DFT results

LAK ΔSCF on r2SCAN geometries predicts that an In atom (with a share of the trapped electrons; neighbours O at 2.13, 2.23, 2.38 and 2.46 Å; nearest metal Ga at 3.14 Å; 3.99 Å from the defect) at interstitial H (charge -1; as a hydroxyl; nearest metals Zn at 2.4 Å, Ga at 2.5 Å, In at 2.6 Å, In at 2.7 Å and Zn at 3.0 Å) in amorphous InGaZnO4 quenched at 3 K/ps (remark: not checked against measurements; a learned potential made the glass; it may ionize in a larger cell; metals trap two of the electrons, and in HSE06 such forms are almost never as stable as charge +1; includes a lasting rearrangement of the glass; without the cell's charged background, about 0.2 eV higher per unit of positive charge) has an In 3d core-level shift (CLS) from the mean In binding energy in the pristine film of -0.75 eV.